Simulation summary

B2AsP [P-4m2] (1 + 1 superlattice) was studied in DD-PBE0, where its threshold energy for strong absorption (10 per micrometer) equals 3.990 eV, its optical reflectivity at a wavelength of 589 nm equals 26.24 %, its real refractive index (589 nm) equals 3.101, its extinction coefficient k at 589 nm equals 0.013, its real refractive index (193 nm) equals 4.874 and its extinction coefficient k at 193 nm equals 3.672.
tetragonal HfMn$_2$P$_2$ [I4/mmm] was studied in DFT-PBEsol, where its V/N equals 12.7 Å³/atom.
monoclinic Hf$_8$VMo [P2$_1$/m] (2 + 2 superlattice) was studied in DFT-PBEsol, where its V/N equals 20.0 Å³/atom.
Within PET-OMat-S (machine-learned potential), rhombohedral Ba$_2$PtAu [R3m] is found to have a bulk elastic modulus of 14 GPa.